ZrTiSi in #129 | r2SCAN+rVV10 | average DOS within approximately ±0.2 eV of the Fermi level 0.823 states/eV per atom
ruthenium(11-20) slab in #166, t<sub>film</sub> = 6.7 Å | AM05 | average DOS within approximately ±0.2 eV of the Fermi level 1.293 states/eV per atom
RuCoNi<sub>2</sub>(10-10) slab in #166, t<sub>film</sub> = 4.4 Å | HSE06 | average DOS within approximately ±0.2 eV of the Fermi level 0.383 states/eV per atom | spin polarization around the Fermi energy -17.74 % | maximum local spin moment 2.212 Bohr magnetons
Fe<sub>4</sub>Ni<sub>5</sub>(100) slab in #139, t<sub>film</sub> = 11.3 Å | PBEsol | average DOS within approximately ±0.2 eV of the Fermi level 1.092 states/eV per atom | spin polarization around the Fermi energy -66.81 % | maximum local spin moment 2.935 Bohr magnetons
TiNb<sub>2</sub>Mo<sub>3</sub>(010) slab in #38, t<sub>film</sub> = 9.1 Å | PBEsol | average DOS within approximately ±0.2 eV of the Fermi level 1.044 states/eV per atom
GdHg in #221 | PBEsol+SOC | average DOS within approximately ±0.2 eV of the Fermi level 1.569 states/eV per atom | maximum local spin moment 6.855 Bohr magnetons | highest atom-resolved orbital moment m<sub>L</sub> in absolute value 0.087 Bohr magnetons
Cu<sub>4</sub>ZnAl(010) slab in #12, t<sub>film</sub> = 3.5 Å | PBEsol (remark: doubtful) | average DOS within approximately ±0.2 eV of the Fermi level 0.519 states/eV per atom
Hf<sub>4</sub>CoP(101) slab in #124, t<sub>film</sub> = 6.1 Å | r²SCAN | average DOS within approximately ±0.2 eV of the Fermi level 0.822 states/eV per atom
FeBi<sub>2</sub> in #140 | HSE12 | average DOS within approximately ±0.2 eV of the Fermi level 0.368 states/eV per atom | spin polarization around the Fermi energy 1.10 % | maximum local spin moment 3.172 Bohr magnetons
CoPt8 in I4/mmm, (110) surface, 17.5 Å film | GAM | average DOS within approximately ±0.2 eV of the Fermi level 1.317 states/eV per atom | spin polarization around the Fermi energy -40.02 % | maximum local spin moment 2.255 Bohr magnetons
AgInBi in Immm, (001) surface, 11.7 Å film | r²SCAN (remark: doubtful) | average DOS within approximately ±0.2 eV of the Fermi level 0.546 states/eV per atom
Sc<sub>4</sub>ZrPd<sub>5</sub>(101) slab in #123, t<sub>film</sub> = 9.5 Å | r2SCAN+SOC | average DOS within approximately ±0.2 eV of the Fermi level 0.733 states/eV per atom
Co2Pd2Ni in I4mm | r²SCAN | average DOS within approximately ±0.2 eV of the Fermi level 0.904 states/eV per atom | spin polarization around the Fermi energy -65.39 % | maximum local spin moment 2.099 Bohr magnetons
Sc<sub>3</sub>NiAl<sub>5</sub> in #189 | LDA | average DOS within approximately ±0.2 eV of the Fermi level 0.359 states/eV per atom
Pd<sub>3</sub>Sb<sub>2</sub>(010) slab in #72, t<sub>film</sub> = 16.3 Å | PBEsol | average DOS within approximately ±0.2 eV of the Fermi level 0.411 states/eV per atom
Nb<sub>2</sub>Cu, thin film exposing the (101) face, ~8 Å thick | r²SCAN | average DOS within approximately ±0.2 eV of the Fermi level 1.181 states/eV per atom
Sc<sub>2</sub>Ti<sub>2</sub>Sn<sub>2</sub>N(001) slab in #139, t<sub>film</sub> = 7.4 Å | LDA | average DOS within approximately ±0.2 eV of the Fermi level 0.799 states/eV per atom
Pd<sub>5</sub>AgZn<sub>4</sub>(110) slab in #123, t<sub>film</sub> = 8.2 Å | PBEsol (remark: doubtful) | average DOS within approximately ±0.2 eV of the Fermi level 0.309 states/eV per atom
Fe<sub>4</sub>Co in #69 | HSE06 | average DOS within approximately ±0.2 eV of the Fermi level 0.411 states/eV per atom | spin polarization around the Fermi energy -51.94 % | maximum local spin moment 3.001 Bohr magnetons
TiVC<sub>2</sub>(11-20) slab in #194, t<sub>film</sub> = 4.5 Å | PBEsol | average DOS within approximately ±0.2 eV of the Fermi level 0.544 states/eV per atom
SrIn<sub>2</sub>Bi, thin film exposing the (100) face, ca. 10 Å thick, in the ordered crystal's own setting, outermost In sites occupied by Al | HSE06 | average DOS within approximately ±0.2 eV of the Fermi level 0.372 states/eV per atom
Co<sub>3</sub>Pt<sub>5</sub>(110) slab in #123, t<sub>film</sub> = 9.5 Å | HSE06 (remark: doubtful: the cells may be in different spin or electronic states, so their differences needn't come from the stated change) | average DOS within approximately ±0.2 eV of the Fermi level 0.273 states/eV per atom | spin polarization around the Fermi energy -13.37 % | maximum local spin moment 2.560 Bohr magnetons
Ir<sub>3</sub>Rh(100) slab in #139, t<sub>film</sub> = 9.5 Å | BLYP | average DOS within approximately ±0.2 eV of the Fermi level 1.176 states/eV per atom
PdAgS<sub>4</sub>(010) slab in #13, t<sub>film</sub> = 7.7 Å | HISS | average DOS within approximately ±0.2 eV of the Fermi level 0.411 states/eV per atom
TaMnCo<sub>2</sub>(110) slab in #225, t<sub>film</sub> = 4.2 Å | PBEsol | average DOS within approximately ±0.2 eV of the Fermi level 0.842 states/eV per atom | spin polarization around the Fermi energy -12.33 % | maximum local spin moment 3.365 Bohr magnetons
Ta2PtPd4 in C2/m, (100) surface, 8.9 Å film | TM | average DOS within approximately ±0.2 eV of the Fermi level 0.657 states/eV per atom
Sc4HfCu5 in P4/mmm, (110) surface, 9.0 Å film | r²SCAN | average DOS within approximately ±0.2 eV of the Fermi level 0.917 states/eV per atom
TaW<sub>6</sub>, thin film exposing the (10-10) face, t<sub>film</sub> ≈ 10 Å, surface ∥ parent {541}_cubic, outermost W → Mo | HISS | average DOS within approximately ±0.2 eV of the Fermi level 0.414 states/eV per atom
VWAsP in Pmn21 | HSE06 | average DOS within approximately ±0.2 eV of the Fermi level 0.419 states/eV per atom
V4InAlC2 in P-6m2, (11-20) surface, 7.3 Å film | HSEsol | average DOS within approximately ±0.2 eV of the Fermi level 0.364 states/eV per atom
Sc<sub>3</sub>VRu<sub>4</sub>(110) slab in #123, t<sub>film</sub> = 8.8 Å | PBEsol | average DOS within approximately ±0.2 eV of the Fermi level 0.878 states/eV per atom
Ta3Te2 in I4/mmm | r2SCAN+D3(BJ) | average DOS within approximately ±0.2 eV of the Fermi level 0.455 states/eV per atom